{"compound": "titanium vanadium carbide (Ti2V2C3)", "space_group": "C2/m", "method": "isotropic Eliashberg theory in r²SCAN", "superconducting temperature by isotropic Eliashberg theory [K]": 0.0}
{"compound": "Hf2O(AsO4)2", "space_group": "C2/m", "method": "DD-r²SCANH with spin-orbit coupling", "excess of the least direct gap over the band gap by DD-r2SCANH [eV]": 0.07}
{"compound": "Ge4Te3Se", "space_group": "R3m", "method": "strained cells' levels (r²SCAN, without spin-orbit coupling)", "electrons' deformation potential [eV]": 1.1}
{"compound": "hafnium aluminum carbide (Hf3Al3C5)", "space_group": "P63/mmc", "method": "DFT (r2SCAN)", "shear modulus [GPa]": 174, "Young's modulus [GPa]": 411}
{"compound": "titanium sulfide (TiS)", "space_group": "P-6m2", "method": "r²SCAN+rVV10", "bulk modulus [GPa]": 153}
{"compound": "MgGeP2", "space_group": "I-42d", "method": "r²SCAN+rVV10", "bulk modulus [GPa]": 73}
{"compound": "Hf-Ru-Al compound Hf2RuAl3", "space_group": "P63/mmc", "method": "DFT-PBEsol", "net moment [μB per atom]": 0.00}
{"compound": "aluminum titanium nitride (Al2Ti5N3)", "space_group": "R-3m", "method": "DFT (r2SCAN)", "resistivity at 300 K of a square wire 8 nm wide in r2SCAN, with any correction for spin-orbit coupling [μΩ cm]": 51.7, "Drude lifetime of the electrons at 300 K in r2SCAN, with any correction for spin-orbit coupling [fs]": 13.3, "phonon-limited resistivity at 77 K by Ziman's formula in r2SCAN, with any correction for spin-orbit coupling [μΩ cm]": 2.35, "plasma energy in r2SCAN [eV]": 2.93, "rise of the phonon-limited resistivity with temperature at 300 K in r2SCAN, with any correction for spin-orbit coupling [% per K]": 0.467, "ratio of the highest to the lowest resistivity by direction in r2SCAN, with any correction for spin-orbit coupling": 2.04}